First-principles data

| compound | symmetry | theory | result |
|---|---|---|---|
| Mg4 Sn3 | Immm, orthorhombic | DFT-r2SCAN | C11 71.4 GPa; C12 30.6 GPa; C13 39.7 GPa; C22 91.4 GPa; C23 30.5 GPa; C33 80.3 GPa |
| Y2VNi9 | P4/mmm | DFT-r2SCAN | C11 236 GPa; C12 110 GPa; C13 118 GPa; C33 231 GPa; C44 80.8 GPa; C66 88.0 GPa |
| Ca1 Mn1 O8 S2 | C2/m, monoclinic | r²SCAN+U | C44 53.0 GPa; C55 36.1 GPa; C66 21.0 GPa; C15 -8.7 GPa; C25 0.0 GPa; C35 2.1 GPa |
| Al1 Au2 Ba2 | C2/m, monoclinic | DFT-r2SCAN | C11 30.6 GPa; C12 29.3 GPa; C13 25.1 GPa; C22 63.6 GPa; C23 21.9 GPa; C33 51.3 GPa |
| Ag1 La1 Mg1 Te3 | P2_1/m, monoclinic | r²SCAN+rVV10 | C11 54.5 GPa; C12 26.6 GPa; C13 34.3 GPa; C22 94.1 GPa; C23 37.7 GPa; C33 78.3 GPa |
| La3 Mo1 O7 | P2_12_12_1, orthorhombic | r²SCAN+U | C44 81.8 GPa; C55 63.7 GPa; C66 49.6 GPa |
| MnGaF5 | C2/c | r²SCAN+U | C11 201 GPa; C12 24.0 GPa; C13 70.8 GPa; C22 149 GPa; C23 55.8 GPa; C33 143 GPa |
| Eu1 K1 O12 P4 | P2_1/c, monoclinic | DFT-r2SCAN | C44 49.1 GPa; C55 32.1 GPa; C66 37.6 GPa; C15 -6.4 GPa; C25 -15.3 GPa; C35 -14.3 GPa |
| In2 Se1 Te2 | Cc, monoclinic | r²SCAN+rVV10 | C46 -4.7 GPa |
| Co1 Mn2 S8 Ti2 | C2/m, monoclinic | DFT-r2SCAN | C46 -7.4 GPa |
| Ga1 S5 Sr2 Ti1 | Cmc2_1, orthorhombic | DFT-r2SCAN | C44 25.8 GPa; C55 42.2 GPa; C66 35.5 GPa |
| Er1 Li1 O12 P4 | C2/c, monoclinic | DFT-r2SCAN | C44 23.2 GPa; C55 42.1 GPa; C66 37.2 GPa; C15 13.7 GPa; C25 -1.9 GPa; C35 14.1 GPa |